Simulation summary

compound; symmetry; system; theory; remark; result
AlNb6Pt; #200; -; PBEsol; -; minimum optical phonon frequency ω_min at the Γ point (imaginary modes negative) 75.02 cm-1
IPS; #156; -; MN12-L; -; theoretical bandgap energy 1.38 eV
CaZnAgIn; F-43m; -; r2SCAN; -; heat of formation -0.29 eV per atom
Au2CsK3Sb2; #6; on the lattice of CsK3Au2As2; r2SCAN; doubtful; static dielectric constant κ 10.6
Ge4SiSn; #44; -; MACE-MPA-0 (machine-learned potential); -; θD^el 291.4 K
NbS3Te3Zr2; #8; -; LDA; -; DOS within ~0.2 eV of EF 0.493 states/eV per atom
SiZn; #166; -; PBEsol; -; volume per atom 14.4 Å3/atom
AlCa2Si; #63; on the lattice of Ca2GaAl; LDA; -; DOS within ~0.2 eV of EF 0.548 states/eV per atom
BiSbTe3; #10; -; LDA; -; heat of formation -0.16 eV per atom
CaNSnY2; #123; -; PBEsol; -; B0 85 GPa
Hg3S4Te2Zn3; #8; -; r2SCAN; -; heat of formation -0.46 eV per atom
Mo3S6Te2W; #156; -; rVV10; -; theoretical minimum direct band gap 1.222 eV